DFT results

- ordered HfS1.75Se0.25 (#156), (0001) plane strained biaxially by -2.25%: HSE06@PBE calculated direct gap Eg,dir 1.494 eV
- ordered Mg0.25Cd0.125Zn0.625O (#8): r2SCAN length of lattice vector a 21.83 Å, b-axis lattice constant 3.287 Å, cell parameter along the c axis 5.711 Å, calculated density 5.167 g/cc, mean NN distance 1.982 Å, β (conventional cell) 105.0 deg
- zirconium tantalum silicide (ZrTaSi2) (#25), at 2.5 GPa: PBE DOS within ~0.4 eV of EF 0.479 states/eV per atom
- hafnium zirconium tin oxide (HfZrSnO6) (#156), at 15 GPa: PBEsol hole effective mass (harmonic mean over directions) 0.956 m₀
- tetragonal hafnium oxide, (001) plane strained biaxially by -2%: mBJ calculated direct gap Eg,dir 6.543 eV; vs experiment: unstrained HfO2 (phase not stated): smallest direct gap 5.9 eV
- cesium indium molybdenum sulfide (CsInMoS4) (#216), lattice parameters set to CsLiMoS4 values: PBE calculated band gap Eg 0.0 eV
- gallium vanadium carbide (GaVC2) (#156), +1.5% uniaxial strain parallel to [0001]: r2SCAN (remark: doubtful: it relaxed to a cell whose proportions differ from the given one's by over 8%) DOS within ~0.2 eV of EF 0.226 states/eV per atom, energy difference ΔE with respect to the unstrained lattice 0.854 meV/atom, axial stress under uniaxial loading (tensile positive) 1.531 GPa
- ordered Mg0.5Zn0.5O (#166), ordered R-3m structure with 12% unlike-atom pairs: PBE atomic volume 10 Å^3/atom